Simulation summary

Formula, Case, Theory, Remark, Result
Si40C44H60 model of a-SiC:H at 42 at% H, "reaction Si-Si + HBr → Si-Br + H-Si of one molecule with one Si-Si bond, at one 2.39 Å bond picked for a low transition state, for a low product and as typical, with the attacked Si bonded to 2 C and 2 Si, and the leaving Si to 1 H, 2 C and 1 Si at angles of 98°, 116° and 116° to the bond", r2SCAN+rVV10, this method missed its lab check on reaction energies; the glass is a bond-switching model, "free energy of reaction (each gas at 1 bar, 25 °C) 0.16 eV; free energy of reaction (each gas at 1 bar, 400 °C) 0.76 eV; free energy of reaction (each gas at 1 bar, 900 °C) 1.54 eV"
amorphous Al2SiO5, "reaction Al-O + H2 → Al-H + H-O of one molecule with one Al-O bond, at one 1.7 Å bond picked for a low transition state and for a low product, with the attacked Al bonded to 4 O, and the leaving O to 2 Al at an angle of 126° to the bond", r2SCAN+rVV10, this method missed its lab check on reaction energies; a learned potential made the glass; the search is unsure in glasses with a metal; the attacked bond doesn't fully break, "free energy of reaction (each gas at 1 bar, 25 °C) 0.78 eV; free energy of reaction (each gas at 1 bar, 400 °C) 1.26 eV; free energy of reaction (each gas at 1 bar, 900 °C) 1.91 eV"
Nb2O5 (amorphous), "reaction Nb-O + HCl → Nb-Cl + H-O of one molecule with one Nb-O bond, a single typical 1.94 Å bond between the attacked Nb (bound to 7 O) and the leaving O (bound to 2 Nb, bond angle 166°)", r2SCAN+rVV10, this method missed its lab check on reaction energies; a learned potential made the glass; other bonds change too; the search is unsure in glasses with a metal; the molecule falls apart with no barrier; the attacked bond doesn't fully break, "free energy of reaction (each gas at 1 bar, 25 °C) 0.58 eV; free energy of reaction (each gas at 1 bar, 400 °C) 1.19 eV; free energy of reaction (each gas at 1 bar, 900 °C) 1.98 eV"
SnO2 (amorphous), "reaction Sn-O + H2O → Sn-OH + H-O of one molecule with one Sn-O bond, breaking one 1.93 Å bond, chosen for its low saddle-point energy, between an attacked Sn with 5 O ligands and a leaving O linking 2 Sn at an angle of 128°", r2SCAN+rVV10, this method missed its lab check on reaction energies; a learned potential made the glass; other bonds change too; the search is unsure in glasses with a metal; the attacked bond doesn't fully break, "free energy of reaction (each gas at 1 bar, 25 °C) -0.93 eV; free energy of reaction (each gas at 1 bar, 400 °C) -0.26 eV; free energy of reaction (each gas at 1 bar, 900 °C) 0.60 eV"
Y2Si2O7 (amorphous), "reaction Si-O + NH3 → Si-NH2 + H-O of one molecule with one Si-O bond, at one 1.61 Å bond of the attacked SiO4 unit, selected for low transition-state energy, the leaving O bound to 1 Si and 2 Y at 120° and 130° from the bond", r2SCAN+rVV10, this method missed its lab check on reaction energies; a learned potential made the glass; other bonds change too; the search is unsure in glasses with a metal; the attacked bond doesn't fully break, "free energy of reaction (each gas at 1 bar, 25 °C) 0.93 eV; free energy of reaction (each gas at 1 bar, 400 °C) 1.58 eV; free energy of reaction (each gas at 1 bar, 900 °C) 2.40 eV"
a-Si:H with 10 at.% H (H12Si108 model), "reaction Si-H + HBr → Si-Br + H2 of one molecule with one Si-H bond, single Si–H bond (1.49 Å) chosen for a low TS energy, attacked Si with neighbours H at 1.49, Si at 2.32, Si at 2.32, Si at 2.35 Å, leaving H with 1 Si neighbours", r2SCAN+rVV10, this method missed its lab check on reaction energies; a learned potential made the glass; some cells of the glass have a lower form, "free energy of reaction (each gas at 1 bar, with the by-product removed to the gas, 25 °C) -0.35 eV; free energy of reaction (each gas at 1 bar, with the by-product removed to the gas, 400 °C) -0.26 eV; free energy of reaction (each gas at 1 bar, with the by-product removed to the gas, 900 °C) -0.16 eV"